{"compound": "monoclinic hafnium oxide", "system": "vanadium at the Hf position, charge +2, spin 1/2, about C1 symmetry, nucleus: Hf with 7 O at 2.01 to 2.29 Å, 2.14 Å from the atom with the most spin", "method": "HSE06", "remark": "hardly checked against measurements for such a metal; a lower, rearranged state exists; the isotropic part lacks core polarization", "hafnium-177 hyperfine interaction tensor eigenvalue closest to zero [MHz]": -16.9, "hafnium-177 hyperfine interaction tensor eigenvalue with the middle absolute value [MHz]": -17.9, "principal component of A(¹⁷⁷Hf) with the largest absolute value [MHz]": -19.6}